DFT results

r2SCAN gives Ba₃Ca₂Sr in P4/mmm, #123 an average volume per atom of 56.7 Å³/atom.

r2SCAN gives AlGaHf₄ in P4/mcc, #124 a formation enthalpy of -0.39 eV per atom.